{"formula": "ordered W0.25Mo0.75O3", "sg": "Cm, no. 8", "case": "freestanding sheet, 1 ML", "xc": "LDA", "cleaving energy [J/m²]": 0.41}